DFT results

Calculations on ruthenium as an impurity at the Σ = 11 (332) symmetrical tilt boundary about [1-10] in b.c.c. molybdenum (1.07 solutes per nm² of boundary) with RPBE (remark: the same calculation in r2SCAN missed its lab check) yield a ΔE_seg of the lowest-energy segregation site vs. the most stable bulk Mo site (negative = favourable) of -1.20 eV.